According to HSE06, the C-S pair (C_{O}–S_{O}) in monoclinic HfO2 (charge +1, spin 1/2, on the O site with 3 Hf at a mean 2.08 Å and the O site with 3 Hf at a mean 2.08 Å, about C1 symmetry, nucleus: Hf with 6 O at 2.04 to 2.23 Å and 1 C at 2.37 Å, 2.37 Å from the atom with the most spin) (remark: the isotropic part lacks core polarization) has a ¹⁷⁷Hf principal hyperfine coupling constant (smallest in magnitude) of 58.1 MHz, a ¹⁷⁷Hf principal hyperfine coupling constant (middle by magnitude) of 58.2 MHz and a ¹⁷⁷Hf principal hyperfine coupling constant (largest in magnitude) of 80.9 MHz. At the HSE06 level, the N-Y pair (N_{O}–Y_{Zr}) in HfO4Zr in Pc (polar orthorhombic phase, Hf and Zr in alternate (001) planes, charge +1, spin 1/2, on the O site with 2 Hf and 1 Zr at a mean 2.11 Å, about C1 symmetry, nucleus: Hf with 6 O at 2.07 to 2.29 Å and 1 N at 2.23 Å, 2.23 Å from the atom with the most spin) (remark: the isotropic part lacks core polarization) shows a ¹⁷⁷Hf principal hyperfine coupling constant (smallest in magnitude) of 2.59 MHz, a ¹⁷⁷Hf principal hyperfine coupling constant (middle by magnitude) of 3.38 MHz and a ¹⁷⁷Hf principal hyperfine coupling constant (largest in magnitude) of 15.0 MHz. According to HSE06, the B-vacancy pair (B_{Si}–V_{O}) in zircon-type HfO4Si (charge +2, spin 1/2, about Cs symmetry, nucleus: Hf with 7 O at 2.08 to 2.25 Å, 2.25 Å from the atom with the most spin) (remark: the isotropic part lacks core polarization) has a ¹⁷⁷Hf principal hyperfine coupling constant (smallest in magnitude) of -15.7 MHz, a ¹⁷⁷Hf principal hyperfine coupling constant (middle by magnitude) of -15.7 MHz and a ¹⁷⁷Hf principal hyperfine coupling constant (largest in magnitude) of -18.2 MHz. According to HSE06, Ca on Al's site next to Hf on Al's site in alpha-Al2O3 in R-3c (charge +1, spin 1/2, about C1 symmetry, nucleus: Hf with 6 O at 2.00 to 2.07 Å, part of the defect, 5.35 Å from the atom with the most spin) (remark: the isotropic part lacks core polarization) has a ¹⁷⁷Hf principal hyperfine coupling constant (smallest in magnitude) of -0.11 MHz, a ¹⁷⁷Hf principal hyperfine coupling constant (middle by magnitude) of -0.19 MHz and a ¹⁷⁷Hf principal hyperfine coupling constant (largest in magnitude) of -0.20 MHz.